We ran PBE+D3(BJ) on BiSb3Te6 (R3m, no. 160) (+1% strain along [1-100], no Poisson relaxation) and found that its energy relative to the unstrained structure is 0.771 meV atom⁻¹ and its uniaxial tensile stress (negative in compression) is 0.771 GPa.

When ordered In0.5Ga0.5Se (R3m, no. 160) ((0001) plane strained biaxially by +3%) is calculated with PBEsol+D3, the energy relative to the unstrained structure is 12.06 meV atom⁻¹ and the mean in-plane stress (negative in compression) is 2.523 GPa.

When SrHfO3 (Imma, no. 74) ((001) plane strained biaxially by +3%) is calculated with WC, the energy relative to the unstrained structure is 21.86 meV atom⁻¹ and the mean in-plane stress (negative in compression) is 8.267 GPa.

When PbTiS3 (R3m) (+2% uniaxial strain along [11-20]) is calculated with rev-vdW-DF2, the energy relative to the unstrained structure is 2.086 meV atom⁻¹ and the uniaxial tensile stress (negative in compression) is 1.520 GPa.

When a freestanding sheet of CdF2 (biaxially strained in plane by +3%) is calculated with PET-OMat-S (machine-learned potential), the energy relative to the unstrained structure is 11.51 meV atom⁻¹ and the average in-plane stress σ2D (+ tensile, − compressive) is 1.652 N/m.

We ran PBE on gray antimony (Sb) (+1.5% uniaxial deformation along [11-20]) and found that its energy relative to the unstrained structure is 1.377 meV atom⁻¹ and its uniaxial tensile stress (negative in compression) is 0.907 GPa.

We ran PBE on Ta4Ru2C3N3 (P-62m) (+3% biaxial strain in the (10-10) plane, other dimensions held) and found that its energy relative to the unstrained structure is 42.78 meV atom⁻¹ and its mean in-plane stress (negative in compression) is 19.33 GPa.

When wurtzite SiGe (P63mc) (+3% biaxial strain in the (0001) plane, other dimensions held) is calculated with PBEsol, the energy relative to the unstrained structure is 22.92 meV atom⁻¹ and the mean in-plane stress (negative in compression) is 5.414 GPa.